Calculated properties

We ran LDA on RbIrF6 [R-3m] and found that its calculated E_gap is 0.0 eV.